thallium arsenic selenide (R3m, #160) by WC => directionally averaged hole effective mass (harmonic mean) 0.291 m₀
Ti3CN2 (C2/m), -2% biaxial strain in the (001) plane by GFN1-xTB (tight binding) => strain energy per atom 10.21 meV/atom, ⟨σ$_∥$⟩ (tension positive) -9.375 GPa
Hg$_2$SeS (P$\bar{4}$m2, #115) by SevenNet-l3i5 (machine-learned potential) => lowest ω$_{opt}$(Γ) (< 0 if imaginary) 18.89 cm-1
ScGa$_2$SbSe$_2$Te$_4$, isolated sheet by PBE => average nearest-neighbor distance ⟨d$_{NN}$⟩ 2.756 angstrom, vertical distance between the top and bottom atoms 6.974 angstrom, length of lattice vector a 3.940 angstrom, lattice constant b 7.204 angstrom, mean first-shell distance at the Ga site 2.780 angstrom